DFT results

Li2YBiS4 in No. 10; r2SCAN; electron effective mass along the b axis: 0.22 m_0; me*[001]: 0.49 m_0; electron effective mass m* parallel to the reciprocal axis a*: 16 m_0